Simulation summary

Ni substituting for Si at the asymmetric 104° grain boundary (2 -3 5)/(-1 0 -1) in MnP-type NiSi (lowest arrangement found, 1.58 antisite atoms per nm²) was studied in r2SCAN (remark: not checked against measurements; may depend on the cell's size), where its mean E_seg per antisite atom (vs. substitutional site in bulk NiSi, negative = bound) equals -1.91 eV.